Computed values

According to PBEsol, Al2SnO5 (space group Cmcm) has a calculated density of 4.751 g/cm³, an average nearest-neighbor distance of 1.886 Å, a lattice parameter a of 3.649 Å, a b-axis length of 9.619 Å, a cell length c of 10.06 Å and an average distance d$_{avg}$ from Sn to the 6 nearest atoms of 2.069 Å.